Computed values

Al₄AsP₃ [Pm3̄m, No. 221]
functional: PBE
bulk modulus: 96 GPa

ZrWN2 [P-6m2]
functional: PBE
formation energy: -0.8 eV per atom

AlInN₂ (110) [P4/mmm, No. 123], 8.8 Å thick
functional: revTPSS
remark: doubtful: it includes the strain energy of another functional's geometry
surface energy: 0.7 J/m²

CaCu5-type LaCu5 [P6/mmm]
functional: LDA
computed band gap: 0.0 eV
observed: band gap 0 eV (Haucke compound, a metal, no gap)

B2 AlPt [Pm-3m], (110) surface, 10.8 Å film
functional: PBE
work function: 4.6 eV

Li₂MnCoP₂ [P4̄m2, No. 115], substitutional zinc impurity at the cobalt site, substituted fraction x = 1/8
functional: PBE
substitution energy: 1.3 eV

YInB₂N₄ (010) [Cm, No. 8], 5.8 Å thick
functional: HSE06@PBE
computed band gap: 1.9 eV

Mg₂CdSe₂S [Cmc2₁, No. 36]
functional: HSE06+D3(BJ)
computed widest gap near the Fermi level: 3.163 eV
computed gap between filled and empty levels: 3.163 eV

GaN, (110)-cut slab, approx. thickness 11 Å, Al instead of the outermost Ga
functional: MS2
ionization potential: 5.6 eV

Ni₂PAs [P6̄m2, No. 187]
functional: PBEsol
elastic Debye temperature: 400.9 K

FeMoGe₂ (001) [P2₁, No. 4], 9.8 Å thick
functional: PBE
mean distance to the nearest neighbour: 2.403 Å
distance between the film's outermost nuclei: 9.612 Å
shortest distance between two atoms: 2.260 Å

PtFe (101̄0) [R3̄m, No. 166], 6.3 Å thick
functional: PBE
density of states within about 0.2 eV of the Fermi level: 0.975 states/eV per atom
spin polarisation near the Fermi level: -59.88 %
largest spin moment on one atom: 3.148 μB